{"compound": "Ag3PbZn4In(AsO4)6", "space_group": "C2", "system": "(1 1 0) face", "method": "r2SCAN", "remark": "may be polar", "surface energy [J/m2]": 0.7}
{"compound": "Au4HgSb12", "space_group": "Im-3", "method": "a learned potential, on a structure that the potential relaxed and DFT didn't", "volume by a learned potential, on a structure that it relaxed and DFT didn't [Å³ per atom]": 26.62, "formation energy by a learned potential, on a structure that it relaxed and DFT didn't [eV per atom]": 0.026, "energy above rivals by a learned potential, on a structure that it relaxed and DFT didn't [meV per atom]": 61}
{"compound": "TcTe7S4O27F", "space_group": "P1", "method": "r2SCAN+rVV10", "volume [Å³/atom]": 14}
{"compound": "Ta2N3", "space_group": "P-4m2", "system": "(0 0 1) face, slab: large", "method": "RPBE", "adsorption energy of H by RPBE [eV]": -0.68, "adsorption energy of Cl by RPBE [eV]": 0.22, "adsorption energy of H less that of Cl by RPBE [eV]": -0.90}
{"compound": "CuInGeSe4", "space_group": "I-4", "method": "r2SCAN+rVV10", "energy of formation [eV/atom]": -0.4}
{"compound": "tetragonal MoB", "system": "(1 1 2) face", "method": "r2SCAN", "adsorption energy of H by r2SCAN [eV]": -0.29, "adsorption energy of N by r2SCAN [eV]": -1.05, "adsorption energy of H less that of N by r2SCAN [eV]": 0.76}
{"compound": "Ba2LuGaSnO3", "space_group": "P4/nmm", "system": "(2 0 3) face", "method": "r2SCAN", "surface energy [J/m2]": 0.7}
{"compound": "Cu3VO4", "space_group": "I-42m", "method": "PBEsol", "volume [Å³/atom]": 11}